Calculated properties

- bare Ru(0001), surface Ru atom (bonded to 9 Ru, and to Cl of the adsorbate; level with the adsorbate-free surface's top heavy atom; one of 6 alike) beside intact adsorbed TiCl4, coverage 0.99 per nm²: r²SCAN on r²SCAN+rVV10 geometries ground-state Bader charge of Ru 0.07 e, Bader charge on Ru in the core-hole state, including the charge of the hole -0.21 e, max–min spread in initial-state Ru 3d5/2 chemical shifts among like atoms 0.10 eV